Ca₂Ir₂In (P4/mbm, No. 127) by DFT (PBEsol) -> frequency of the lowest Γ-point optical mode (negative values denote imaginary frequencies) 49.43 cm⁻¹
Cs₂OsCl₅Br (I4mm, No. 107) by DFT (PBEsol) -> frequency of the lowest Γ-point optical mode (negative values denote imaginary frequencies) 45.94 cm⁻¹
La₃Pt₂In₃ (P6̄2m, No. 189) by DFT (PBEsol) -> frequency of the lowest Γ-point optical mode (negative values denote imaginary frequencies) 59.66 cm⁻¹
Pt₂AuTe₃ (P3̄m1, No. 164) by DFT (PBEsol) -> frequency of the lowest Γ-point optical mode (negative values denote imaginary frequencies) 55.65 cm⁻¹